reaction cyclo[C(CH3)CH2CH2CHCH]* → MeCpH* + H* on Pt(111), MeCpH: 1-methylcyclopentadiene; harmonic transition-state theory on rev-vdW-DF2 (remark: this method missed its lab check on barriers); log10 of the rate constant of the forward reaction in s⁻¹ at 200 °C: 7.0; log10 of the rate constant of the forward reaction in s⁻¹ at 300 °C: 8.1; log10 of the rate constant of the forward reaction in s⁻¹ at 400 °C: 8.8; log10 of the reverse rate constant in s⁻¹ at 300 °C, per site at unit coverages: 4.6
the transition state of the gas-phase oxidative addition Ru(CO)3 + CH3CH2I → Ru(C2H5)I(CO)3, singlet path; ωB97X-D3(BJ); breaking C–I bond length: 2.32 Å; Mayer bond order of the breaking C–I bond: 0.68; bond-forming Ru···C distance: 2.18 Å; Mayer bond order of the incipient Ru···C bond: 0.39; bond-forming Ru···I distance: 2.68 Å; Mayer bond order of the incipient Ru···I bond: 0.65